Computed values

We ran RPBE//r²SCAN+rVV10 on the reaction Mg* + 2 Cl* → Mg vacancy + MgCl2(g) at a top Mg atom (originally bonded to 5 Cl) on MgCl2(10-14) (1.56 nm² cell) (remark: not checked against measurements) and found that its energy change on desorption of the etch product is 1.98 eV.
We ran RPBE//r²SCAN+rVV10 on the reaction HfH3* + F* → Hf vacancy + HfH3F(g) at a top Hf atom (originally bonded to 6 F) on amorphous-phase HfF$_{4}$ (periodic surface cell, 1.39 nm² in area) (remark: not checked against measurements; includes a rearrangement of the surface; one site of one small amorphous model) and found that its energy change on desorption of the etch product is 2.36 eV.
When the reaction MgI* + F* → Mg vacancy + MgFI(g) at a top Mg atom (originally bonded to 5 F) on MgF$_{2}$(110) facet (periodic surface cell, 1.58 nm² in area) is calculated with HSE06-D3(BJ)//r²SCAN+rVV10 (remark: not checked against measurements), the energy change on desorption of the etch product is 5.26 eV.
We ran RPBE//r²SCAN+rVV10 on the reaction Hf(dmae)2* + 2 F* → Hf vacancy + HfF2(dmae)2(g) (dmae = 2-dimethylaminoethoxide) at a top Hf atom (originally bonded to already come out onto the surface, 6.3 Å from its site, and has 6 F) on fluorinated m-HfO$_{2}$($\bar{1}$11) with 18.3 F/nm² (rebuilt surface geometry, in-plane cell area 1.31 nm²) (remark: not checked against measurements; includes a rearrangement of the surface; the last uptake includes an O atom's return to its site; the surface has many rebuilt forms, and lower ones may exist; the surface is metastable, as it has a lower form) and found that its energy change on desorption of the etch product is 0.54 eV.
When the reaction Hf(py)2* + 4 F* → Hf vacancy + HfF4(py)2(g) (py = pyridine) at a top Hf atom (originally bonded to already come out onto the surface, 6.3 Å from its site, and has 6 F) on fluorinated monoclinic HfO2(-111), with 18.3 F per nm² (in a rebuilt form of the surface, 1.31 nm² cell) is calculated with RPBE//r²SCAN+rVV10 (remark: not checked against measurements; crowded by its periodic images; the surface has many rebuilt forms, and lower ones may exist; the surface is metastable, as it has a lower form), the energy change on desorption of the etch product is 0.56 eV.
When the reaction AlH2* + F* → Al vacancy + AlH2F(g) at a top Al atom (originally bonded to 5 F) on α-AlF$_{3}$ (11$\bar{2}$0) surface (periodic surface cell, 1.39 nm² in area) is calculated with r²SCAN+rVV10 (remark: not checked against measurements), the energy change on desorption of the etch product is 3.59 eV.
When the reaction Sn(acac)3* + F* → Sn vacancy + SnF(acac)3(g) at a top Sn atom (originally bonded to 5 O and 1 F) on rutile SnO$_{2}$(110) fluorinated to a coverage of 9.3 F atoms/nm² (periodic surface cell, 1.29 nm² in area) is calculated with HSE06-D3(BJ)//r²SCAN+rVV10 (remark: not checked against measurements; a state may be metastable; crowded by its periodic images; sensitive to the slab's thickness), the energy change on desorption of the etch product is 3.71 eV.
We ran rev-vdW-DF2//r²SCAN+rVV10 on the reaction AlBr* + 2 F* → Al vacancy + AlF2Br(g) at a top Al atom (originally bonded to 3 O and 3 F) on fluorinated alpha-Al$_{2}$O$_{3}$(0001), 15.3 F/nm² (periodic surface cell, 1.37 nm² in area) (remark: not checked against measurements) and found that its energy change on desorption of the etch product is 2.85 eV.
We ran rev-vdW-DF2//r²SCAN+rVV10 on the reaction Ga(acac)* + 2 F* → Ga vacancy + GaF2(acac)(g) at a top Ga atom (originally bonded to 5 F) on GaF$_{3}$(01$\bar{1}$2) surface at its five-coordinated site (periodic surface cell, 2.01 nm² in area) (remark: not checked against measurements) and found that its energy change on desorption of the etch product is 3.83 eV.
We ran RPBE//r²SCAN+rVV10 on the reaction In(C2H5)* + 2 F* → In vacancy + InF2(C2H5)(g) at a top In atom (originally bonded to 6 F) on InF$_{3}$(01$\bar{1}$2) facet (periodic surface cell, 1.17 nm² in area) (remark: not checked against measurements; a state may be metastable) and found that its energy change on desorption of the etch product is 2.13 eV.
We ran r²SCAN+rVV10 on the reaction ZrI3* + F* → Zr vacancy + ZrFI3(g) at a top Zr atom (originally bonded to 6 F) on β-ZrF$_{4}$(100) surface (periodic surface cell, 1.54 nm² in area) (remark: not checked against measurements) and found that its energy change on desorption of the etch product is 2.23 eV.
We ran HSE06-D3(BJ)//r²SCAN+rVV10 on the reaction Ga(OH)3* → Ga vacancy + Ga(OH)3(g) at a top Ga atom (originally bonded to 3 F and 2 O) on fluorinated β-Ga2O3(010), with 11.6 F per nm² (1.37 nm² cell) (remark: not checked against measurements; a state may be metastable; the surface is metastable, as it has a lower form) and found that its energy change on desorption of the etch product is 5.10 eV.
When the reaction Cu(PMe3)2* + 2 Cl* → Cu vacancy + CuCl2(PMe3)2(g) at a top Cu atom (originally bonded to 4 Cl) on CuCl$_{2}$(001) facet (periodic surface cell, 1.67 nm² in area) is calculated with rev-vdW-DF2//r²SCAN+rVV10 (remark: not checked against measurements; a lower magnetic state may exist; a state may be metastable; a structure isn't fully relaxed; another spin state is close in energy; includes a change of distant moments; its electronic state is in doubt), the energy change on desorption of the etch product is 2.67 eV.
We ran HSE06-D3(BJ)//r²SCAN+rVV10 on the reaction La(NMe2)2* + F* → La vacancy + LaF(NMe2)2(g) at a top La atom (originally bonded to 9 F) on LaF$_{3}$(0001) facet (periodic surface cell, 1.33 nm² in area) (remark: not checked against measurements; a state may be metastable) and found that its energy change on desorption of the etch product is 5.48 eV.
When the reaction SnH* + 3 F* → Sn vacancy + SnHF3(g) at a top Sn atom (originally bonded to 6 F) on SnF4(001) (1.65 nm² cell) is calculated with ωB97M-V//r²SCAN+rVV10 (remark: not checked against measurements; a state may be metastable), the energy change on desorption of the etch product is 4.27 eV.
When the reaction Zn(Me2amd)2* → Zn vacancy + Zn(Me2amd)2(g) (Me2amd = N,N'-dimethylacetamidinate) at a top Zn atom (originally bonded to 5 F) on ZnF$_{2}$(110) facet (periodic surface cell, 1.65 nm² in area) is calculated with rev-vdW-DF2//r²SCAN+rVV10 (remark: not checked against measurements; a state may be metastable), the energy change on desorption of the etch product is 3.23 eV.
When the reaction ZrBr* + 3 F* → Zr vacancy + ZrF3Br(g) at a top Zr atom (originally bonded to 6 F) on β-ZrF$_{4}$($\bar{1}$11) surface (periodic surface cell, 1.80 nm² in area) is calculated with RPBE//r²SCAN+rVV10 (remark: not checked against measurements), the energy change on desorption of the etch product is 0.38 eV.
When the reaction Co(CH3CN)* + 2 Cl* → Co vacancy + CoCl2(CH3CN)(g) at a top Co atom (originally bonded to 5 Cl) on CoCl$_{2}$(10$\bar{1}$4) facet (periodic surface cell, 1.49 nm² in area) is calculated with RPBE//r²SCAN+rVV10 (remark: not checked against measurements), the energy change on desorption of the etch product is 0.43 eV.
When the reaction MgCl2(PMe3)* + 2 H* (on O) → Mg vacancy holding 2 H + MgCl2(PMe3)(g) at a top Mg atom (originally bonded to 5 O) on bare MgO(100) (1.41 nm² cell) is calculated with r²SCAN+rVV10 (remark: not checked against measurements; a state may be metastable), the energy change on desorption of the etch product is 3.13 eV.
We ran RPBE//r²SCAN+rVV10 on the reaction ScCl3* → Sc vacancy + ScCl3(g) at a top Sc atom (originally bonded to 5 F) on ScF$_{3}$(100) surface at its five-coordinated site (periodic surface cell, 1.62 nm² in area) (remark: not checked against measurements; a state may be metastable; the vacancy's form may be peculiar to r2SCAN+rVV10) and found that its energy change on desorption of the etch product is 3.22 eV.
We ran r²SCAN+rVV10 on the reaction InBr2* + F* → In vacancy + InFBr2(g) at a top In atom (originally bonded to 3 O and 3 F) on fluorinated bixbyite In2O3(111), with 3.4 F per nm² (1.78 nm² cell) (remark: not checked against measurements; a state may be metastable) and found that its energy change on desorption of the etch product is 5.94 eV.
We ran rev-vdW-DF2//r²SCAN+rVV10 on the reaction Zn(CH3)2* → Zn vacancy + Zn(CH3)2(g) at a top Zn atom (originally bonded to 4 F and 1 O) on fluorinated wz-ZnO(10$\bar{1}$0), 11.9 F nm⁻² (periodic surface cell, 1.34 nm² in area) (remark: not checked against measurements; a state may be metastable; the surface is metastable, as it has a lower form) and found that its energy change on desorption of the etch product is 0.87 eV.
When the reaction Y(acac)3* → Y vacancy + Y(acac)3(g) at a top Y atom (originally bonded to 3 O and 3 F) on bixbyite-structure Y$_{2}$O$_{3}$(111) fluorinated to 3.1 F per nm² (periodic surface cell, 1.94 nm² in area) is calculated with ωB97M-V//r²SCAN+rVV10 (remark: not checked against measurements; a state may be metastable), the energy change on desorption of the etch product is 6.60 eV.
When the reaction Sc(HCOO)3* + 3 H* (on O) → Sc vacancy holding 3 H + Sc(HCOO)3(g) at a top Sc atom (originally bonded to 5 O) on pristine bixbyite Sc$_{2}$O$_{3}$(111) surface (periodic surface cell, 1.67 nm² in area) is calculated with ωB97M-V//r²SCAN+rVV10 (remark: not checked against measurements; a state may be metastable; the last uptake includes an O atom's return to its site), the energy change on desorption of the etch product is 5.16 eV.